bare NiSi(010), in the setting Pnma, whose b is the shortest axis, C atom (bonded to 3 H and Si; one of 3 alike) of intact adsorbed SiMe3Cl, coverage 0.89 per nm²
functional: r2SCAN ΔSCF on r2SCAN+rVV10 geometries
remark: not checked against measurements; the thin slab distorts; the surface is metastable, as it has a lower form; at best metastable, as a reacted form is lower; the hole is probably overscreened in this small cell
ΔBE(C 1s) vs. C bonded to 3 H and Si in Me3SiCl(g) after adding Φ of the adsorbate-free surface: -0.88 eV
final-state (screening) part of the C 1s shift (relative to C bonded to 3 H and Si in gaseous SiMe3Cl, after adding the adsorbate-free surface's work function): -1.81 eV

dried amorphous SiO2, with strained, exposed Si and 1.4 free OH per nm², C atom (bonded to 3 H and O; one of 3 alike) of intact adsorbed Si(nPr)(OMe)3, coverage 0.69 per nm²
functional: PBEsol ΔSCF on r2SCAN+rVV10 geometries
remark: not checked against measurements; one small patch, and a learned potential made the glass; the surface is metastable, as it has a lower form
core-level C 1s binding-energy shift (relative to C bonded to 3 H and O in gaseous Si(nPr)(OMe)3): 0.51 eV